Task: estimate the DFT-r2SCAN result for Cd migration by the vacancy mechanism in wurtzite ZnO [P63mc] (path: the lowest for long-range travel, on Zn's site, paired with a vacancy of Zn, charge -2) (remark: a rival form or path lies close; not checked against measurements).
Answer: migration barrier at a hydrostatic volumetric strain of -1.5% 1.089 eV, migration barrier at a hydrostatic volumetric strain of +1.5% 1.090 eV, migration energy at -2% biaxial strain in the (001) plane 1.069 eV, migration energy at +2% biaxial strain in the (001) plane 1.083 eV, migration energy at -1% strain under uniaxial stress along [100], most favorable orientation 1.085 eV and migration energy at +1% strain under uniaxial stress along [100], most favorable orientation 1.082 eV

Q: What does DFT-r2SCAN give for diffusion of O-site S via O vacancies in hexagonal lanthanum oxide [P-3m1] (path: the lowest for long-range travel within one plane, charge +2) (remark: not checked against measurements)?
A: The migration barrier at a hydrostatic volumetric strain of -1.5% is 1.713 eV, the migration barrier at a hydrostatic volumetric strain of +1.5% is 1.545 eV, the migration energy at -2% biaxial strain in the (001) plane is 1.577 eV, the migration energy at -1% strain under uniaxial stress along [100], most favorable orientation is 1.585 eV and the migration energy at +1% strain under uniaxial stress along [100], most favorable orientation is 1.571 eV.